DFT results

HSE06 gives the Sc–C complex (Sc_Hf–C_O) in ferroelectric orthorhombic HfO₂ (in its lowest form at each charge) (remark: not checked against measurements) a relaxation volume at charge +2, Fermi level at the top of the valence band of 4.8 Å³ and a relaxation volume in charge state +2 with the Fermi level at the conduction band minimum of 7.6 Å³.
DD-r2SCAN gives the F–S complex (Fᵢ–S_C) in 4H-SiC (in its lowest form at each charge) (remark: not checked against measurements) a defect relaxation volume for q = 0 of 17.6 Å³, a rate of change of formation energy with (001) in-plane biaxial tensile strain at charge 0 of -456 meV/%, a rate of change of the formation energy with uniaxial-stress tensile strain along [100], q = 0, lowest value over orientations of -183 meV/% and a dE_f/dε for uniaxial stress ∥ [100] (ε > 0 in tension, q = 0, max. over orientations) of -181 meV/%.